The etch step H2O2(g) → H2O (near the surface, with no covalent bond to it) + O (on the site's neighbour Si and a further C), with the surface's Si-C parted (the first reaction of H2O2 near the C-Si back bond of (*Si)3CH) on SiC (4H polytype, (000-1) surface, each top C singly H-terminated) (0.98 nm² supercell) was studied in r²SCAN+rVV10 (remark: a structure isn't fully relaxed; on the hexagonally stacked one of this polytype's two terraces), where its O-O distance at the transition state (a bond that the reaction breaks) equals 2.05 Å and its lower bound on the transition state's imaginary frequency equals 603 cm-1.